Computed values

triclinic ordered SnS$_{1.5}$Te$_{0.25}$Se$_{0.25}$ (P1, triclinic) by r2SCAN+D3(BJ) (remark: doubtful: the cell and its end members may not have kept one structure) → mixing energy relative to Sn$_2$S$_3$Se and Sn$_2$S$_3$Te in the P$\bar{1}$ structure 7.921 meV atom⁻¹